1. Ag₄FeSc₅ (P4/mmm): PBEsol a 3.231 Å, lattice parameter c 17.50 Å, mass per unit volume 6.472 g/cc, mean distance to the closest neighbouring atom 2.851 Å
2. RhMgSr₂O₆ (R3̄): rSCAN (remark: doubtful: it includes the strain energy of another functional's geometry) E_f -2.21 eV atom⁻¹
3. ScKFr₂Cl₆ (Fm3̄m): AK13 Im(ñ) at 193 nm 0.021, n_avg (long-wavelength limit, mean over directions) 1.542, extraordinary minus ordinary refractive index 0.000
4. Zn3Ga2Se6 (R3), +2% biaxial strain in the (10-10) plane, other dimensions held: LDA calculated lowest direct band-gap energy E_dir 1.023 eV
5. IrBa₂O₄ (P2/m): PBEsol atomic volume 18.7 Å³ per atom
6. RuNaO₃ (R3̄c): TPSS (remark: not the ground state) net magnetic moment μ 0.30 Bohr magnetons per atom
7. Mo₃Hf₄ (C2/m): r2SCAN average distance from the Hf site to its 14 nearest neighbors 3.102 Å
8. Rh4Fe (R-3m), at 8 GPa: r2SCAN N(E) within ~0.2 eV of E_F 1.174 states/eV per atom, spin polarization near the Fermi level -12.98 %, largest atomic spin magnetic moment 3.059 Bohr magnetons
9. Ga₄Sc₂Hf (Immm): SevenNet-0 (machine-learned potential) polycrystalline shear modulus in the Voigt-Reuss-Hill approximation 21.45 GPa, Hill-averaged Young's modulus 60.07 GPa, Voigt-Reuss-Hill Poisson ratio ν_VRH 0.400, longitudinal sound velocity v_l (polycrystalline) 4.328 km s⁻¹, shear sound speed (polycrystalline) 1.765 km s⁻¹, elastic Debye temperature θ_D 223.5 K
10. NbNaCs₂OF₅ (I4mm), -0.5% [110] uniaxial strain: r2SCAN mean transverse strain ε_trans 0.159 %
11. PbGe₄SiN₈ (I4̄), -1.6% [001] uniaxial strain: HSE06 mean transverse strain ε_trans 0.581 %
12. TiS5 (Cmcm): MACE-MPA-0+D3(BJ) (machine-learned potential) atomic volume 20.5 Å³ per atom
13. RuTa (Cmcm): r2SCAN E_f -0.27 eV atom⁻¹
14. CuCoAlIr (P3m1): revTPSS N(E) within ~0.2 eV of E_F 0.869 states/eV per atom, mean Fermi speed 2.547 10⁵ m/s, spin polarization near the Fermi level -12.11 %, largest atomic spin magnetic moment 1.230 Bohr magnetons
15. InGaO3 (Cmc21): HSE06+D3 maximum distance from In to its first-shell neighbors 2.260 Å
16. AuNi₃Se (Pm3̄m): PET-MAD-S 1.6 (machine-learned potential) single-crystal elastic constant C11 281.5 GPa, single-crystal elastic constant C12 41.79 GPa, single-crystal elastic constant C44 -18.86 GPa
17. Ga₃Pd₂RhLa₃ (P6̄2m): PBEsol N(E) within ~0.2 eV of E_F 0.564 states/eV per atom
18. CaGeC₂O₆ (R3̄), same cell size and shape as CaSnC₂O₆: HSE06+BSE median photon energy of the optical transitions 6.930 eV
19. Na₂BaGeSSe₃ (P1): r2SCAN atomic volume 27.0 Å³ per atom
20. Zr3Pd4Si4 (Immm): PBEsol E_f -0.99 eV atom⁻¹
21. Ga₃PdPt₂LaCa₂ (Amm2), pressurized to 3 GPa: WC N(E) within ~0.2 eV of E_F 0.539 states/eV per atom
22. VTi₂HfO₈ (C222): r2SCAN E_f -3.28 eV atom⁻¹
23. Li₂RbCsTe₂ (P4mm): r2SCAN single-crystal elastic constant C13 11.58 GPa, single-crystal elastic constant C33 25.31 GPa, single-crystal elastic constant C44 6.23 GPa, Voigt-Reuss-Hill Poisson ratio ν_VRH 0.271, longitudinal sound velocity v_l (polycrystalline) 2.769 km s⁻¹, shear sound speed (polycrystalline) 1.551 km s⁻¹
24. CoIr₂Mn₄ (R3̄m), same cell size and shape as Ti₄Ir₂Co: r2SCAN calculated E_g 0.00 eV